Simulation summary

W6Ni16Si7 (space group Fm-3m) by r²SCAN → volume 11.6 Å^3/atom
HfNi2B2 (space group I4/mmm, No. 139) by r²SCAN → volume 10.1 Å^3/atom
YbHf2Ta3Ge3 (space group I4/mmm, No. 139) by r²SCAN → volume 19.1 Å^3/atom
Li6NI2Br (space group I4/m, No. 87) by r²SCAN → volume 19.8 Å^3/atom
ZrPtPb (space group F-43m, No. 216) by r²SCAN → volume 22.5 Å^3/atom
ZrNi8BeSi4 (space group I4/mcm, No. 140) by r²SCAN → volume 11.4 Å^3/atom
K2NiI6 (space group P4/mnc) by r²SCAN+rVV10 → volume 35.7 Å^3/atom
Li3CuO2(O2)2 (space group C2/m, No. 12) by PBE → volume 9.6 Å^3/atom